DFT results

Fe-Co compound FeCo5 in P-3m1, #164, (10-10)-oriented surface, 6.8 Å thin film by hybrid DFT (HSE06) => calculated band gap E_g 0.00 eV
NiAu4Ag in P4/mmm, (101) surface, 11.1 Å film by hybrid DFT (HSE06) => calculated band gap E_g 0.00 eV
TiTaW2 in F-43m, (110) surface, 4.5 Å film by hybrid DFT (HSE06) => calculated band gap E_g 0.00 eV
Zr-Ni-Zn compound Zr5NiZn4 in P4/mmm, #123, (110)-oriented surface, 9.2 Å thin film by DFT (r2SCAN) => calculated band gap E_g 0.00 eV
copper scandium aluminum selenide Cu2ScAlSe4 in Fmm2, #42 by hybrid DFT (HSE06) => calculated band gap E_g 2.32 eV
francium lithium magnesium telluride FrLiMgTe2 in I-4m2, #119, (100)-oriented surface, 11.5 Å thin film by DFT-PBEsol (remark: doubtful: the cells may differ in a second way, such as a distortion that only some of them made, so their differences needn't come from the stated change) => calculated band gap E_g 1.54 eV
KNaPdS2 in Cmc21, (010) surface, 16.5 Å film by DFT-PBEsol => calculated band gap E_g 0.24 eV
gallium bismuth telluride GaBiTe2 in R-3m, #166, (10-10)-oriented surface, 5.1 Å thin film by HISS => calculated band gap E_g 0.34 eV
ScZrTiAl in P4/nmm, (100) surface, 6.2 Å film by hybrid DFT (HSE06) => calculated band gap E_g 0.00 eV
gadolinium titanium oxide GdTiO3 in Pnma, #62 by DFT (r2SCAN) => calculated band gap E_g 0.00 eV
La4BBrCl4 in C2/m, #12 by sX-LDA => calculated band gap E_g 0.00 eV
HfTiSSe3 in C2/m by rev-vdW-DF2 => calculated band gap E_g 0.00 eV
tin germanide Sn3Ge4 in C2/m, #12, (100)-oriented surface, H-passivated thin film, t = 14.1 Å by DFT (r2SCAN) => calculated band gap E_g 0.19 eV
cadmium tin bromide Cd2SnBr6 in C2/m, #12, sheet, 2 monolayers by HISS+SOC => calculated band gap E_g 3.70 eV
francium copper silver antimonide Fr3Cu2AgSb2 in C2/m, #12 by hybrid DFT (HSE06) => calculated band gap E_g 1.75 eV
SrFeO2Cl in C2/m, (110) surface, 10.8 Å film by r2SCAN+rVV10 (remark: not the ground state) => calculated band gap E_g 0.84 eV
Y-Sc-Cu compound Y4ScCu5 in P4/mmm, #123 by HSE12s => calculated band gap E_g 0.00 eV
Mg-Pd-Al compound MgPd5Al4 in P4/mmm, #123, (110)-oriented surface, 8.6 Å thin film by HSEsol => calculated band gap E_g 0.00 eV
Ta4Ga2N in Pbam, (100) surface, 3.6 Å film by DFT (r2SCAN) => calculated band gap E_g 0.00 eV
Sc-Zr-Pt-Pd compound ScZrPtPd, (110) film, thickness ~9 Å, Ag replacing the outermost Pd atoms by hybrid DFT (HSE06) => calculated band gap E_g 0.00 eV
potassium strontium zinc sulfide K2SrZn2S4 in C2/m, #12, (010)-oriented surface, 6.0 Å thin film by r2SCAN+D3(BJ)-ATM => calculated band gap E_g 2.19 eV
Ca-Sr-Ni-Pd compound Ca2Sr6NiPd in Amm2, #38 by optB86b-vdW => calculated band gap E_g 0.00 eV
K2Cu2SiC3 in I4mm by rVV10 => calculated band gap E_g 0.94 eV
ZrSSe in P2/m, #10, sheet, 3 monolayers by r2SCAN+rVV10 => calculated band gap E_g 0.81 eV; vs measured: ZrSSe (P-3m1): band gap = 1.46 eV (single crystal, n-type, approximate)
Pd-Ni-Au compound PdNiAu6 in I4/mmm, #139, (100)-oriented surface, 4.0 Å thin film by DFT (r2SCAN) => calculated band gap E_g 0.00 eV
Pt-Pd compound Pt3Pd in P63/mmc, #194, (0001)-oriented surface, 7.0 Å thin film by HISS => calculated band gap E_g 0.00 eV
Mn2Pt6Ni in Fmmm, (001) surface, 11.6 Å film by hybrid DFT (HSE06) (remark: not the ground state) => calculated band gap E_g 0.00 eV
chalcopyrite CuBSe2 in I-42d, #122 by HISS => calculated band gap E_g 2.77 eV
Pd3Ni in I4/mmm, (100) surface, 3.8 Å film by HSE03 => calculated band gap E_g 0.00 eV
strontium sulfide SrS3 in Aea2, #41, (010)-oriented surface, 16.1 Å thin film by hybrid DFT (HSE06) => calculated band gap E_g 2.27 eV
LaGaO3 in Imma by DFT (r2SCAN) => calculated band gap E_g 4.15 eV; vs measured: LaGaO3 (orthorhombic perovskite, Pnma): band gap = 4.4 eV
niobium vanadium boride Nb2V2B3 in C2/m, #12 by DFT (LDA) => calculated band gap E_g 0.00 eV